Computed values

When interstitial F next to interstitial H in monoclinic HfO2 [P21/c] (net spin 0 μB at charge 0 and 1 μB at charge -1) is calculated with HISS (remark: one charge is never the lowest (negative U); such values missed their lab check), the vertical optical ionization energy, electron to the conduction band, initial charge state -1 is 1.32 eV.